Calculated properties

1. P diffusion in bulk fcc Ir: RPBE (remark: the same calculation in r2SCAN missed its lab check) P_Ir–V_Ir pair migration barrier 1.40 eV
2. amorphous In-Ga oxide (In:Ga = 1:2), O atom (neighbours Ga at 2.02 Å (which has 5 O), Ga at 2.04 Å (5 O), In at 2.17 Å (5 O), In at 2.24 Å (5 O); 2.66 Å from the defect) at an O vacancy holding one H (charge -1; as H on metal; the missing O was bonded to 3 In and 1 Ga; nearest metals Ga at 1.8 Å, In at 2.2 Å, In at 2.4 Å, In at 2.7 Å and Ga at 2.8 Å): LAK ΔSCF on r²SCAN geometries (remark: not checked against measurements; a learned potential made the glass; metals trap two of the electrons, and in HSE06 such forms are almost never as stable as charge +1; includes a lasting rearrangement of the glass; without the cell's charged background, about 0.2 eV higher per unit of positive charge) oxygen 1s core-level binding energy minus its mean value in the film without defects 0.42 eV
3. NiAl in Pm-3m, K migration by the vacancy mechanism, on Al's site, paired with a vacancy of Al: r2SCAN (remark: in the lowest pair an atom of Ni has filled the Al vacancy and left its own site empty) μ(K) in the lowest-energy state 0 μB, ground-state relaxation volume 7.9 Å3, closest K-Ni contact in the lowest-energy structure 2.56 angstrom, closest K-Al contact in the lowest-energy structure 2.81 angstrom
4. the reaction Al(C2H5)Cl2* → Al(C2H5)Cl* + Cl* on Al/Cu-terminated η2-CuAl(001) (axes b < c < a): RPBE//rev-vdW-DF2 Ea from the adsorbed reactant 0.51 eV, apparent activation barrier, referenced to the gas-phase reactant -0.72 eV
5. AlSc in Pm-3m, no. 221, freestanding NW (wire axis ∥ [100], D = 1.52 nm), 32 atoms per repeat, as Al16Sc16: RPBE on rescaled r²SCAN geometries g(EF), electronic density of states per atom at the Fermi level 0.600 states/(eV atom)
6. H-decorated V_N near the interface between Al2O3 and GaN(0001), 6.2 Å into the GaN from interface 2, the N face, (000-1), of GaN against Al2O3: r2SCAN (remark: one site in one model; the passivant doesn't stay bonded at the defect; not checked against measurements) H binding energy, EF at the valence band top of GaN, reference interstitial H 5.1 Å into GaN, positive when bound 0.67 eV, binding energy of H (positive for bound) referenced to the H interstitial 5.1 Å deep in GaN, EF at midgap of GaN 0.67 eV
7. polar orthorhombic hafnium oxide in Pca21, no. 29, substitutional Si on the Hf site next to substitutional Si on the Hf site, charge +1, spin 1/2, about C1 symmetry, nucleus: Hf with 7 O at 2.03 to 2.29 Å, 3.71 Å from the atom with the most spin: PBEsol on HSE06 geometries (remark: a lower, rearranged state exists; the electron may be partly the host's own; the isotropic part lacks core polarization) A_iso(¹⁷⁷Hf) -4.74 MHz, axial part (A∥ − A_iso)/2 of the ¹⁷⁷Hf hyperfine tensor -0.12 MHz
8. dinickel silicide in Pnma, no. 62, freestanding NW (wire axis ∥ [100], D = 0.64 nm), 15 atoms per repeat, as Ni10Si5, 300 K, current along the wire: r2SCAN (remark: not checked against measurements; partly reconstructed from the ideal cut; magnetic here, unlike the bulk, perhaps spuriously; functionals differ widely on its moments) G_ball (ΔEF = -0.2 eV) 2.17 G₀, G_ball (ΔEF = -0.1 eV) 2.36 G₀, G_ball (ΔEF = +0.1 eV) 2.51 G₀, G_ball (ΔEF = +0.2 eV) 2.59 G₀
9. ruthenium substituting for copper at the coincidence interface between Al-terminated θ-CuAl2(001) and N-terminated WC-type TaN(0001), one solute atom per 1.08 nm², matched at 3:15 surface cells, rotated by 15°, TaN strained by 0.1% and -3.7%: r2SCAN (remark: this method missed its lab check; an idealized interface, with no sites tried inside the TaN; the fracture surfaces are metastable; the conductor would break within itself first) Rice-Wang strengthening energy per solute atom (positive = strengthening, negative = embrittling), solute remaining on the CuAl2 surface -0.33 eV, W_sep(segregated) − W_sep(clean) per unit area, solute on the CuAl2 fracture surface -0.05 J/m²
10. reactant complex of the gas-phase protolysis Co(tmeda)Cl2 + CH3CH(CH3)OH → Co(CH3CH(CH3)O)(tmeda)Cl + HCl, quartet; tmeda: tetramethylethylenediamine: ωB97X-D3(BJ) d(H–Cl) for the bond formed by the reaction 2.31 angstrom, H-Cl Mayer bond order (bond formed by the reaction) 0.08
11. wurtzite GaN in P63mc, Fe on Ga's site next to interstitial F, charge -1, spin 5/2, about Cs symmetry, nucleus: Ga with 4 N at 1.94 to 1.96 Å, 3.2 Å from the atom with the most spin, mean of 3 alike: PBEsol on HSE06 geometries (remark: the isotropic part lacks core polarization) isotropic hyperfine parameter a(⁶⁹Ga) 9.90 MHz, Ga-69 dipolar hyperfine constant A_dip (A∥ = A_iso + 2A_dip) 1.13 MHz
12. reaction Mo(N(CH3)2)4(g) + 4 NH3(g) → Mo(s) + 8 HCN(g) + 14 H2(g): CCSD(T) with measured sublimation enthalpies reaction enthalpy ΔH at T = 298 K 11.46 eV
13. amorphous Ga-Zn oxide (Ga:Zn = 1:5), Ga atom (bonded to 5 O; to 4 O without the defect; 3.81 Å from the defect) at an O vacancy (charge +2; the missing O was bonded to 1 Ga and 2 Zn; nearest metals Zn at 1.8 Å, Zn at 1.8 Å, Ga at 2.9 Å, Zn at 3.1 Å and Zn at 3.5 Å): r2SCAN (remark: such values missed their lab check; a learned potential made the glass; the sign means little, as η is near 1) ⁷¹Ga quadrupolar coupling constant C_Q 11.7 MHz, quadrupolar asymmetry parameter ηQ 0.97
14. germanium-I, interstitial F next to the vacancy, at the measured lattice, charge -3, atom: F with 1 Ge at 1.79 Å, part of the defect: HSE06 ΔSCF on r²SCAN geometries (remark: such values missed their lab check, which had only other elements; one k-point can split like atoms by about 0.3 eV) F 1s core-level binding energy shift relative to interstitial F in charge state -1 1.59 eV
15. transfer of one chlorine atom from Al(CH3)Cl2* to the surface, leaving Al(CH3)Cl*, on Al/Co-terminated CoAl(110) at an initial coverage of 13.2 Al* per nm², 0.91 nm² cell: harmonic transition-state theory on optB88-vdW//rev-vdW-DF2 (remark: the same calculation in rev-vdW-DF2 missed its lab check on clean surfaces' barriers; a bond is so stretched that an adsorbate may be little more than its pieces; the saddle has no imaginary mode on a rigid slab; may be too fast, as any rise to the separated fragments isn't counted; a reactant or product has no intact minimum; further bonds break past the saddle) log10 of the forward rate coefficient in s⁻¹ at 200 °C 8.5, log10 of the forward rate coefficient in s⁻¹ at 300 °C 9.1, log10 of the forward rate coefficient in s⁻¹ at 400 °C 9.6
16. Rh in Fm-3m, randomly placed Ti atoms on Rh sites, 5.8 per 100 lattice sites: PBEsol typical nearest-neighbour Ti–Ti separation 3.44 angstrom, typical shortest Ti–Rh distance for each Ti atom 2.61 angstrom, typical nearest-neighbour Rh–Rh separation 2.65 angstrom
17. the aqueous cleavage of the Sn-O bond of Sn(OH)3-OGa(OH)2(H2O) (a cluster model of an oxide of In, Ga, Zn or Sn, such as IGZO or ITO) by HF with H3O⁺, 3 further explicit waters, etchant at 1 mol/L, its parts already together, a path on which the metal first binds the new group: ωB97M-V/C-PCM//B3LYP-D4 (remark: this method missed its lab check; includes the metal's uptake of water; the metal may hold too few waters; forms with a further bridge, which can be much lower, were left out) ΔGRC relative to isolated reactants (T = 25 °C) -117.6 kJ/mol, Gibbs free energy change at 25 °C from the separated reactants to transition state 1 (Sn-F bond-forming step) -95.9 kJ/mol, Gibbs energy change at 25 °C from the separated reactants to the first intermediate (bond uncleaved, metal bearing a new group other than water) -148.6 kJ/mol, relative Gibbs energy ΔG of INT2 (bond uncleaved, incoming non-water group bound to the metal, 25 °C, separated reactants as zero) -90.2 kJ/mol, ΔG‡ for Sn-O bond cleavage via TS3 measured from the separated reactants at 25 °C -85.2 kJ/mol
18. hydroxylated α-Al2O3(0001), with 15.3 bridging OH per nm², C atom (in a molecule with no bond to the surface; bonded to H, 2 C and Ru; C-C 1.41 to 1.42 Å, C-Ru 2.21 Å; one of 6 alike) of intact adsorbed (benzene)(1,3-cyclohexadiene)ruthenium, coverage 0.73 per nm²: PBEsol ΔSCF on r²SCAN+rVV10 geometries (remark: its lab check passed, but had no case like this) C 1s BE (vs. E_vac of the adsorbate-free surface, one-point calibration to experiment) 289.47 eV
19. amorphous 2:3:1 indium-gallium-zinc oxide, O atom (bonded to 2 In, 1 Ga and 1 Zn; 3.04 Å from the defect) at an O vacancy (charge 0; the missing O was bonded to 1 In and 2 Ga; nearest metals Ga at 1.7 Å, Ga at 1.8 Å, In at 2.6 Å, In at 3.2 Å and Zn at 3.5 Å): HSE06 on r²SCAN geometries (remark: such values missed their lab check; a learned potential made the glass) nuclear quadrupole coupling constant C_Q of ¹⁷O 3.93 MHz
20. the reaction SiClI3* → SiI3* + Cl* on Si-terminated hexagonal MoSi2(10-11): rev-vdW-DF2 (remark: this method missed its lab check; the surface itself rearranges) Ea from the adsorbed reactant 0.86 eV, apparent activation barrier, referenced to the gas-phase reactant 0.14 eV
21. bare MgO(100), surface Mg atom (bonded to 5 O, and to F of the adsorbate; 0.1 Å above the adsorbate-free surface's top heavy atom; one of 2 alike) beside intact adsorbed ClF3, coverage 0.71 per nm²: r²SCAN+rVV10 (remark: at best metastable, as a reacted form is lower) shortest Mg–O bond length 2.03 angstrom, maximum Mg–O bond length 2.21 angstrom, r(Mg_surf–F_ads) 2.05 angstrom
22. rutile GeO2 (P42/mnm) with Hf at 4.17% of the Ge positions and a dopant density of 1.5 × 10²¹ /cm³, periodic array of neutral dopants, at the undoped r2SCAN lattice, no spin-orbit coupling: LAK on r²SCAN geometries (remark: not checked against measurements) conduction-band velocity normalised to the undoped value, after correction for supercell folding, at the energy to which one electron per dopant would fill the band 0.95, spectral weight of the unfolded conduction band at the level corresponding to one electron per dopant 95 %, Hf-derived fraction of the conduction band (CB) at the nominal Fermi level for one electron per impurity 0.7 %, projected weight of the undoped conduction band on the atom to be replaced, at the level one electron per dopant would reach 2.4 %
23. AlH(CH3)2* → Al(CH3)2* + H* on O-precovered, Al-terminated RuAl(100) (16.7 O/nm²), 1.07 nm² cell: optB88-vdW//rev-vdW-DF2 (remark: the same calculation in rev-vdW-DF2 missed its lab check on clean surfaces' barriers; the layer has a lower arrangement that the search missed; the surface itself rearranges; the layer rearranges into a lower form than its reference; only an estimate, as no saddle converged) apparent activation barrier, referenced to the gas-phase reactant -2.11 eV
24. SiF2I2(a) → SiF2I(a) + I(a) on Ti5Si3(0001)-Si/Ti: harmonic transition-state theory on RPBE//rev-vdW-DF2 (remark: the program warned about an electronic state; it probably has a faster way to split) log10 of the backward rate constant in site⁻¹ s⁻¹ at 300 °C and unit coverages -4.7, log10 of the probability of reaction per surface impingement from the gas at 300 °C 0.0